Simulation summary

crystal; symmetry; theory; calculated minimum vertical gap between the valence and conduction bands [eV]
BaYAgTe3; Cmcm; hybrid DFT (HSE06); 1.68